Computed values

Task: estimate the PBEsol result for a sheet of RuNiCl$_{6}$ (biaxially strained in plane by +0.5%) (remark: without LO-TO splitting).
Answer: highest zone-center phonon frequency 330 cm-1